Relaxed structures from a DFT study of these cases:
- interstitial P in Ni3Al (Pm-3m)
- a neutral Al vacancy in Ni3Al (Pm-3m)
- P trapped at a vacancy of Al in Ni3Al (Pm-3m)
- a neutral Ni vacancy in Ni3Al (Pm-3m)
- P trapped at a vacancy of Ni in Ni3Al (Pm-3m)
- P migration by the interstitial mechanism in Ni3Al (Pm-3m); on the way P takes a site of Ni and pushes that atom out

They can include metastable forms, forms that only their symmetry keeps from distorting, and reference structures, such as a clean host or a free molecule. Many lattices were held, and may come from another functional. Learned potentials proposed many of the starting structures, and made any amorphous part.

A supercell (27 Al, 81 Ni and 1 P atoms), relaxed in r2SCAN:
109
Lattice="10.5702 0 0 0 10.5702 0 0 0 10.5702" pbc="T T T"
P 1.774 1.751 1.767
Ni 3.79 1.768 1.76
Ni 7.044 1.761 1.762
Ni 10.322 1.764 1.762
Ni 5.328 3.57 1.763
Ni 8.767 3.564 1.763
Ni 1.756 3.772 1.759
Ni 3.563 5.322 1.762
Ni 7.046 5.309 1.764
Ni 10.525 5.324 1.763
Ni 1.761 7.045 1.762
Ni 5.307 7.045 1.764
Ni 8.782 7.044 1.763
Ni 3.565 8.767 1.763
Ni 7.045 8.784 1.764
Ni 10.521 8.763 1.763
Ni 1.753 10.306 1.759
Ni 5.324 10.525 1.763
Ni 8.769 10.528 1.763
Al 7.047 3.538 3.54
Ni 5.301 5.302 3.54
Ni 8.79 5.302 3.539
Al 3.537 7.045 3.539
Al 7.045 7.046 3.538
Al 10.555 7.045 3.54
Ni 5.301 8.79 3.539
Ni 8.79 8.79 3.54
Al 7.047 10.554 3.539
Ni 5.327 1.761 3.569
Ni 8.768 1.761 3.565
Al 3.568 3.565 3.57
Al 10.525 3.567 3.568
Ni 1.761 5.322 3.565
Ni 1.761 8.766 3.567
Al 3.564 10.527 3.566
Al 10.525 10.526 3.567
Ni 1.758 1.765 3.784
Ni 3.566 1.76 5.326
Ni 7.046 1.762 5.31
Ni 10.523 1.761 5.327
Ni 5.303 3.538 5.305
Ni 8.789 3.538 5.304
Ni 1.761 3.568 5.327
Ni 3.538 5.302 5.303
Ni 7.045 5.296 5.297
Ni 10.557 5.302 5.303
Ni 1.762 7.045 5.309
Ni 5.295 7.046 5.297
Ni 8.797 7.045 5.297
Ni 3.538 8.79 5.302
Ni 7.045 8.797 5.297
Ni 10.557 8.79 5.303
Ni 1.761 10.525 5.325
Ni 5.301 10.557 5.303
Ni 8.79 10.557 5.303
Ni 1.76 1.761 7.045
Ni 5.308 1.761 7.047
Ni 8.783 1.762 7.047
Al 3.538 3.538 7.047
Al 7.046 3.536 7.048
Al 10.554 3.538 7.047
Ni 1.762 5.309 7.047
Ni 5.295 5.296 7.047
Ni 8.797 5.296 7.047
Al 3.536 7.047 7.047
Al 7.046 7.047 7.048
Al 10.557 7.046 7.047
Ni 1.762 8.783 7.046
Ni 5.295 8.797 7.047
Ni 8.797 8.797 7.047
Al 3.538 10.555 7.047
Al 7.045 10.557 7.048
Al 10.555 10.554 7.047
Ni 3.564 1.761 8.769
Ni 7.046 1.762 8.784
Ni 10.525 1.761 8.768
Ni 5.302 3.538 8.791
Ni 8.79 3.538 8.791
Ni 1.76 3.566 8.767
Ni 3.538 5.302 8.791
Ni 7.045 5.296 8.798
Ni 10.557 5.302 8.791
Ni 1.762 7.045 8.784
Ni 5.295 7.046 8.798
Ni 8.797 7.045 8.798
Ni 3.538 8.79 8.792
Ni 7.045 8.797 8.798
Ni 10.556 8.79 8.791
Ni 1.761 10.527 8.769
Ni 5.301 10.557 8.792
Ni 8.789 10.556 8.791
Ni 1.758 1.764 10.317
Ni 5.326 1.762 10.524
Ni 8.768 1.761 10.528
Al 3.565 3.567 10.525
Al 10.525 3.566 10.527
Ni 1.761 5.324 10.527
Ni 1.761 8.765 10.525
Al 3.566 10.527 10.529
Al 10.525 10.526 10.526
Al 7.047 3.538 10.556
Ni 5.302 5.302 10.558
Ni 8.79 5.302 10.558
Al 3.538 7.045 10.556
Al 7.045 7.046 10.559
Al 10.554 7.045 10.556
Ni 5.301 8.79 10.559
Ni 8.789 8.79 10.558
Al 7.046 10.554 10.556

A supercell (26 Al, 81 Ni and 1 P atoms), relaxed in r2SCAN:
108
Lattice="10.5702 0 0 0 10.5702 0 0 0 10.5702" pbc="T T T"
Al 3.55 -0.001 -0.001
Al 7.02 -0.001 0.002
Ni 1.726 1.723 -0.001
Ni 8.842 1.729 0.004
Ni 5.285 1.767 0.001
Al 0 3.548 0.001
Al 3.514 3.513 0
Al 7.054 3.515 0.001
Ni 5.283 5.283 0
Ni 8.804 5.283 0.001
Al 0 7.017 -0.001
Al 3.516 7.052 -0.001
Al 7.052 7.051 0.001
Ni 5.285 8.804 0
Ni 8.836 8.833 0.003
P 10.569 10.567 0
Ni 0 1.733 1.743
Ni 0 8.836 1.733
Ni 1.735 10.567 1.736
Ni 8.834 10.569 1.739
Ni 5.285 0.001 1.767
Ni 3.511 1.753 1.754
Ni 7.057 1.755 1.756
Ni 1.753 3.509 1.753
Ni 5.284 3.52 1.761
Ni 8.817 3.511 1.757
Ni 0.001 5.283 1.767
Ni 3.519 5.284 1.76
Ni 7.049 5.284 1.761
Ni 5.284 7.049 1.76
Ni 1.753 7.057 1.751
Ni 8.816 7.056 1.755
Ni 3.512 8.816 1.752
Ni 7.056 8.815 1.755
Al 3.517 0 3.518
Al 7.052 0 3.518
Ni 1.755 1.754 3.515
Ni 5.284 1.762 3.521
Ni 8.813 1.755 3.517
Al 0 3.517 3.519
Al 3.52 3.521 3.52
Al 7.048 3.522 3.521
Ni 1.761 5.285 3.52
Ni 5.284 5.287 3.522
Ni 8.809 5.285 3.522
Al 0 7.053 3.517
Al 3.519 7.05 3.519
Al 7.049 7.05 3.52
Ni 1.753 8.815 3.512
Ni 5.284 8.81 3.52
Ni 8.816 8.816 3.514
Al 0 -0.001 3.553
Ni 1.767 0.001 5.285
Ni 5.285 0.001 5.286
Ni 8.802 0 5.286
Ni 3.522 1.763 5.286
Ni 7.047 1.762 5.286
Ni 10.569 1.767 5.286
Ni 1.761 3.521 5.285
Ni 5.285 3.526 5.285
Ni 8.807 3.521 5.287
Ni 0 5.285 5.285
Ni 3.523 5.287 5.284
Ni 7.046 5.288 5.285
Ni 1.76 7.049 5.285
Ni 5.285 7.049 5.285
Ni 8.809 7.05 5.286
Ni 0 8.804 5.286
Ni 3.52 8.81 5.285
Ni 7.049 8.81 5.286
Al 3.521 3.521 7.05
Ni 1.761 5.283 7.049
Ni 5.285 5.286 7.047
Al 3.521 7.049 7.05
Al -0.001 10.569 7.019
Al 3.518 0 7.053
Ni 1.755 1.754 7.056
Ni 5.286 1.762 7.051
Ni 8.813 1.752 7.058
Al 7.049 3.521 7.051
Al 10.569 3.516 7.052
Ni 8.808 5.285 7.05
Al 7.049 7.05 7.051
Al 0 7.051 7.053
Ni 1.755 8.814 7.056
Ni 5.285 8.809 7.05
Ni 8.816 8.814 7.059
Al 7.053 10.569 7.055
Ni 5.286 0.001 8.804
Ni 10.568 1.732 8.831
Ni 3.512 1.753 8.816
Ni 7.059 1.753 8.819
Ni 1.752 3.508 8.816
Ni 5.285 3.52 8.81
Ni 8.816 3.511 8.817
Ni 0 5.282 8.803
Ni 3.52 5.282 8.809
Ni 7.049 5.284 8.811
Ni 5.284 7.048 8.811
Ni 1.755 7.054 8.815
Ni 8.815 7.054 8.818
Ni 0 8.831 8.834
Ni 3.514 8.815 8.815
Ni 7.057 8.814 8.818
Ni 1.735 10.568 8.831
Ni 8.837 10.565 8.839
Ni 1.766 5.282 10.569
Ni 1.733 8.835 10.567

A supercell (27 Al, 80 Ni and 1 P atoms), relaxed in r2SCAN:
108
Lattice="10.5702 0 0 0 10.5702 0 0 0 10.5702" pbc="T T T"
Ni 5.335 1.762 0.001
Ni 8.758 1.761 0.001
Al 7.046 3.544 0
Al 3.637 3.637 0
Al 10.455 3.636 0
Ni 1.762 5.334 -0.001
Ni 5.324 5.324 0
Ni 8.768 5.325 0
Al 3.544 7.046 0
Al 7.046 7.046 0
Al 10.55 7.046 0
Ni 1.762 8.758 0
Ni 5.325 8.767 0
Ni 8.768 8.768 0
Al 3.637 10.455 0
Al 7.046 10.549 0
Al 10.455 10.455 0.001
Ni 1.761 0.016 1.638
Ni 0.018 1.761 1.637
Ni 3.503 1.762 1.635
Ni 1.761 3.501 1.633
Ni 7.045 1.762 1.783
Ni 5.295 3.526 1.771
Ni 8.797 3.525 1.771
Ni 3.525 5.294 1.771
Ni 7.046 5.289 1.79
Ni 10.569 5.295 1.77
Ni 1.762 7.045 1.783
Ni 5.289 7.045 1.789
Ni 8.804 7.045 1.789
Ni 3.526 8.797 1.771
Ni 7.045 8.803 1.789
Ni 10.568 8.796 1.771
Ni 5.295 10.568 1.77
Ni 8.797 10.568 1.771
Al 0.014 0.013 3.494
Al 3.508 0.014 3.493
Al 7.046 0.005 3.542
Ni 1.761 1.76 3.474
Ni 5.26 1.762 3.508
Ni 8.832 1.761 3.508
Al 0.015 3.508 3.493
Al 3.507 3.507 3.494
Al 7.046 3.517 3.543
Ni 1.762 5.26 3.508
Ni 5.276 5.276 3.538
Ni 8.817 5.276 3.537
Al 0.006 7.046 3.542
Al 3.517 7.046 3.542
Al 7.046 7.046 3.546
Ni 1.761 8.831 3.508
Ni 5.277 8.816 3.537
Ni 8.816 8.815 3.537
Ni 1.761 0.016 5.285
Ni 5.265 0.011 5.285
Ni 8.826 0.011 5.285
Ni 0.016 1.76 5.285
Ni 3.503 1.761 5.285
Ni 7.045 1.761 5.285
Ni 1.761 3.503 5.286
Ni 5.265 3.51 5.285
Ni 8.827 3.51 5.285
Ni 0.012 5.265 5.285
Ni 3.51 5.264 5.285
Ni 7.045 5.275 5.285
Ni 1.761 7.044 5.285
Ni 5.275 7.045 5.285
Ni 8.817 7.045 5.285
Ni 0.011 8.826 5.285
Ni 3.51 8.827 5.285
Ni 7.045 8.816 5.285
Al 7.046 0.005 7.028
Al 7.046 3.517 7.028
Ni 5.276 5.277 7.033
Ni 8.817 5.276 7.033
Al 0.006 7.046 7.028
Al 3.517 7.046 7.028
Al 7.046 7.046 7.024
Ni 5.277 8.816 7.033
Ni 8.816 8.816 7.034
Al 0.014 0.014 7.077
Al 3.508 0.015 7.077
Ni 1.761 1.76 7.096
Ni 5.261 1.762 7.062
Ni 8.831 1.761 7.062
Al 0.015 3.508 7.077
Al 3.508 3.507 7.077
Ni 1.762 5.261 7.062
Ni 1.761 8.832 7.062
Ni 7.045 1.762 8.788
Ni 5.296 3.526 8.799
Ni 8.797 3.525 8.8
Ni 3.526 5.295 8.799
Ni 7.046 5.289 8.781
Ni 10.569 5.295 8.8
Ni 1.762 7.046 8.788
Ni 5.289 7.045 8.781
Ni 8.804 7.045 8.782
Ni 3.526 8.798 8.8
Ni 7.045 8.803 8.781
Ni 10.568 8.797 8.8
Ni 5.295 10.568 8.8
Ni 8.797 10.568 8.8
Ni 1.76 0.018 8.934
Ni 0.017 1.761 8.934
Ni 3.504 1.762 8.935
Ni 1.761 3.501 8.934
P 1.762 1.759 10.568
